Simulation summary

Formula & Space group & Case & Functional & Remark & Result & measured \\
\hline
MoC & Fmmm & no spin & r2SCAN & - & formation energy 0.10 eV/atom & MoC (simple hexagonal, P-6m2): formation enthalpy = -8.4 kJ/mol (298 K) \\
Mg₅Ta₄O₁₅ & P1 & - & r2SCAN & - & G-modulus 95 GPa; Young's modulus of elasticity 242 GPa & - \\
CuNiVO4 & Imma & (001) surface, slab: large & the study of adsorption in HSE06 (starting from r2SCAN+rVV10's structures) & - & CO adsorption energy (HSE06) -0.36 eV & - \\
spinel MgIn₂Se₄ & - & - & r2SCAN+rVV10 & - & volume 25.7 A^3/atom & - \\
Zr₃SiB₅ & P3̄m1 & - & r2SCAN & - & theoretical density 5.68 g/cm3; decomposition energy (negative if stable) 111 meV atom⁻¹; crystal binding energy relative to isolated atoms 6.74 eV/atom; density of states at the Fermi energy 0.15 per eV per atom & - \\
Nb₆SbTe & Pm3̄ & - & r2SCAN & - & formation energy -0.31 eV/atom & - \\
Al₂(CN₂)₃ & C2/m & helium interstitial defect & r2SCAN & - & He-induced change in net cell magnetic moment (one atom added) 0.00 Bohr magnetons & - \\
BaSrCa₅Bi₂SiO₆ & Cm & - & r2SCAN & - & formation energy -2.61 eV/atom & - \\
palmierite-type Ba₃V₂O₈ & - & (0001) surface & G0W0@r2SCAN, with the vacuum from r2SCAN & - & G0W0 ionization potential of the most stable surface 5.87 eV; EA (G0W0, most stable surface) -0.28 eV & - \\
Hf₂Tl₂C & P6₃/mmc & (0001) surface & r2SCAN & on (0001), next to Tl & dissociative adsorption barrier of gas-phase H₂ (r2SCAN) 1.21 eV; r²SCAN transition state energy for dissociative chemisorption of H₂ 1.21 eV; r²SCAN co-adsorption energy of adjacent H₂ fragments 0.56 eV & - \\
Zr₁₅N₁₆ & Pmma & (011) surface & RPBE & - & ΔE_C (RPBE) 3.37 eV & - \\
SrB₂O₄ & P2₁/c & face: (1 0 0) & a search for surface states (r2SCAN) & - & theoretical part of the energy gap E_g taken up by surface states 2.98 eV; theoretical extent of occupied surface states into the band gap 1.32 eV; theoretical extent of unoccupied surface states into the band gap 1.67 eV & - \\
KLa₂AlTa₂O₁₀ & C2/c & - & r2SCAN & - & formation energy -3.33 eV/atom & - \\
Mg₃Cu₂ & P4₁32 & - & r2SCAN & - & K_0 68 GPa & - \\
Sr₅Ge₃ & I4/mcm & (001) surface & r2SCAN & - & surface energy σ 0.74 J m-2 & - \\
Na₂AgAl₁₃Te₂₀ & P1 & (011̄) surface & r2SCAN & may be polar & surface energy σ 0.21 J m-2 & - \\
Be₂Ti₃O₈ & Cmce & - & r2SCAN & - & K_0 181 GPa & - \\
GeH2TeO6 & P1 & - & HSE06 & - & theoretical direct gap E_g^dir 4.28 eV & - \\
PdAgBi & P6₃/mmc & - & r2SCAN+rVV10 & - & theoretical density 11.82 g/cm3; crystal binding energy relative to isolated atoms 3.47 eV/atom; density of states at the Fermi energy 0.323 per eV per atom & - \\
Na2Mg5Al4P8 & P1 & - & r2SCAN & - & K_0 47 GPa & - \\
NiAl₂O₄ & P1 & - & r2SCAN+U & - & largest site-resolved magnetic moment 1.67 Bohr magnetons; saturation magnetization 0.00 T; energy change from FM to the most stable non-FM ordering -10 meV per magnetic atom & - \\
ordered Sn₀.₂Ge₀.₆Si₀.₂ & Cm & - & r2SCANh & - & net spin moment 0.00 μB per atom & - \\
MgHgO2 & R-3m & - & r2SCAN+rVV10 & - & theoretical density 8.12 g/cm3; decomposition energy (negative if stable) 1 meV atom⁻¹; crystal binding energy relative to isolated atoms 3.80 eV/atom & - \\
TiB₂O₅ & Pbcn & - & r2SCAN & - & net spin moment 0.00 μB per atom & - \\